{"formula": "InGaZnO4", "sg": "P2/m", "case": "interstitial Ga, Ga and Zn ordered in rows, charge +2, spin 1/2, about Cs symmetry", "xc": "HSE06", "remark": "this charge is never the stable one", "N↑ − N↓ summed over all Ga atoms [electrons]": 0.18, "N↑ − N↓ summed over all In atoms [electrons]": 0.23, "N↑ − N↓ summed over all O atoms [electrons]": 0.57, "N↑ − N↓ summed over all Zn atoms [electrons]": 0.02}
{"formula": "wurtzite gallium nitride", "case": "point defect Ni_i, +1 charge state, S = 1/2, symmetry close to Cs", "xc": "r2SCAN on HSE06 geometries", "N↑ − N↓ summed over all Ga atoms [electrons]": 0.01, "N↑ − N↓ summed over all N atoms [electrons]": 0.20, "N↑ − N↓ summed over all Ni atoms [electrons]": 0.79}